formula; space group; system; theory; remark; ¹²¹Sb nuclear quadrupole coupling constant [MHz]; local spin population from Voronoi analysis [electrons]
cubic diamond (carbon); -; Sb_{C} defect, charge 0, spin 1/2, about C3v symmetry, nucleus: Sb with 7 C at 1.87 to 2.58 Å, part of the defect and with the most spin; PBEsol on HSE06 geometries; the cell is far too small for this state; 35.6; 0.044
rutile tin(IV) oxide; P42/mnm; nearest-neighbor N_{O}–Sb_{Sn} pair, charge +1, spin 1/2, about Cs symmetry, nucleus: Sb with 5 O at 1.98 to 2.01 Å and 1 N at 2.07 Å, part of the defect, 2.07 Å from the atom with the most spin; PBEsol on HSE06 geometries; -; 117; -0.005